Calculated properties

epitaxial Zn strained to the in-plane lattice of Ru(0001) by PBEsol (remark: the same calculation in r2SCAN+rVV10 missed its lab check on wetting) -> formation energy per atom of monolayer 1 relative to the unstrained bulk metal (negative = wetting) -0.80 eV, layer-resolved formation energy per atom, ML 2, relative to unstrained bulk metal -0.12 eV, layer-resolved formation energy per atom, ML 3, relative to unstrained bulk metal -0.05 eV, excess surface energy of the monolayer-covered substrate over the bare substrate, bulk-metal reference -2.05 J m-2, −E_ads per atom for the first monolayer, relative to free atoms (positive = bound) 2.39 eV, energy per film atom to move the first monolayer from on top of the substrate to just below its top layer 1.01 eV
epitaxial Ir strained to the in-plane lattice of Ru(0001) by r²SCAN+rVV10 (remark: this method missed its lab check on wetting) -> formation energy per atom of monolayer 1 relative to the unstrained bulk metal (negative = wetting) -0.27 eV, layer-resolved formation energy per atom, ML 2, relative to unstrained bulk metal 0.10 eV, layer-resolved formation energy per atom, ML 3, relative to unstrained bulk metal 0.03 eV, excess surface energy of the monolayer-covered substrate over the bare substrate, bulk-metal reference -0.70 J m-2, −E_ads per atom for the first monolayer, relative to free atoms (positive = bound) 7.85 eV, energy per film atom to move the first monolayer from on top of the substrate to just below its top layer 0.31 eV
epitaxial Re strained to the in-plane lattice of Rh(110) by PBEsol (remark: the same calculation in r2SCAN+rVV10 missed its lab check on wetting) -> formation energy per atom of monolayer 1 relative to the unstrained bulk metal (negative = wetting) 0.48 eV, layer-resolved formation energy per atom, ML 2, relative to unstrained bulk metal 0.06 eV, layer-resolved formation energy per atom, ML 3, relative to unstrained bulk metal -0.01 eV, excess surface energy of the monolayer-covered substrate over the bare substrate, bulk-metal reference 0.75 J m-2, −E_ads per atom for the first monolayer, relative to free atoms (positive = bound) 8.31 eV, energy per film atom to move the first monolayer from on top of the substrate to just below its top layer -0.86 eV
epitaxial Re strained to the in-plane lattice of Au(100) by rev-vdW-DF2 (remark: the same calculation in r2SCAN+rVV10 missed its lab check on wetting) -> formation energy per atom of monolayer 1 relative to the unstrained bulk metal (negative = wetting) 2.69 eV, layer-resolved formation energy per atom, ML 2, relative to unstrained bulk metal -0.91 eV, layer-resolved formation energy per atom, ML 3, relative to unstrained bulk metal 0.77 eV, excess surface energy of the monolayer-covered substrate over the bare substrate, bulk-metal reference 5.04 J m-2, −E_ads per atom for the first monolayer, relative to free atoms (positive = bound) 5.39 eV, energy per film atom to move the first monolayer from on top of the substrate to just below its top layer -1.18 eV